Simulation summary

| Crystal | Case | Method | Remark | Result |
|---|---|---|---|---|
| appearance of Sn⁺ from gas-phase SnBr under electron impact (co-products: Br + 2 e⁻) | - | r2SCAN-D4//ωB97X-D3(BJ) | not checked against measurements | thermochemical threshold energy at 0 K 10.73 eV |
| the gas-phase reaction ZrCl(OMe)3 → ZrCl(OMe)2 + OMe | - | a collision-limit estimate on ωB97M(2)//PBE0-D3(BJ) | not checked against measurements | log10 of an upper bound on the high-pressure rate constant in s⁻¹ (200 °C) -32.4; log10 of an upper bound on the high-pressure rate constant in s⁻¹ (300 °C) -23.2; log10 of an upper bound on the high-pressure rate constant in s⁻¹ (400 °C) -16.8 |
| bare Ru(0001) slab | N atom (bonded to 2 C and Mo) of intact adsorbed Mo(NMe2)4, θ = 0.99 nm⁻² | r2SCAN ΔSCF on r2SCAN+rVV10 geometries | not checked against measurements; the hole is probably overscreened in this small cell; a charge-transfer final state, so the main line may lie higher | core-level N 1s binding-energy shift (relative to N bonded to 2 C and Mo in gaseous Mo(NMe2)4, after adding the adsorbate-free surface's work function) -0.26 eV; final-state (screening) part of the N 1s shift (relative to N bonded to 2 C and Mo in gaseous Mo(NMe2)4, after adding the adsorbate-free surface's work function) -1.99 eV |
| short-circuited Ir(110)/Hf0.5Zr0.5O2(001)/Ir(110) capacitor with a polar Pca2_1 film | 8 cation planes thick, ordered alloy, fcc Ir strained to fit the film, abrupt single-domain model, polarization counted from cubic fluorite, polarized from bottom to top, with one O vacancy in the outermost layer at the bottom interface, one per 79 Å², neutral cell | PBEsol on r2SCAN+rVV10 geometries | not checked against measurements | vacancy formation energy (relative to O2 at 0 K, uncorrected) 3.16 eV |
| cuprite (copper(I) oxide) | point defect Zn_i, in the energetically most favorable arrangement on its migration route | DD-r2SCAN | a rival form or path lies close; not checked against measurements | relaxation volume (charge 0) 4.4 Å³ |
| gas-phase negative ion formation via e⁻ + RhH(CO) → Rh(CO)⁻ + H | - | B2GP-PLYP-D3(BJ)//ωB97X-D3(BJ) | not checked against measurements | thermochemical threshold energy at 0 K 1.15 eV |
| single Sb atom on unsupported 1H-phase MoSe2 monolayer with a Mo vacancy and three of the Se atoms bonded to it also missing, cut from the upper face | - | r2SCAN+rVV10 | not checked against measurements; leaving the opening costs more | barrier to pass through the sheet from where it lands (from above) 0.96 eV; barrier to pass through the sheet from where it lands (from below) 0.88 eV |
| the gas-phase reaction MoCl5 + Si(OH)(CH3)(OSiH3)2 → Mo(OSi(CH3)(OSiH3)2)Cl4 + HCl | second reactant: a molecular model of a silanol beside a methyl; surface modeled: a low-k organosilicate | transition-state theory with Eckart tunneling on PBE0-D3(BJ)//ωB97X-D3(BJ) | not checked against measurements; overstated, as the saddle lies below the reactants | log10 of the rate constant in cm³ molecule⁻¹ s⁻¹ (100 °C, high-pressure limit) -15.7; log10 of the rate constant in cm³ molecule⁻¹ s⁻¹ (200 °C, high-pressure limit) -16.0; log10 of the rate constant in cm³ molecule⁻¹ s⁻¹ (300 °C, high-pressure limit) -16.2; log10 of the rate constant in cm³ molecule⁻¹ s⁻¹ (400 °C, high-pressure limit) -16.3 |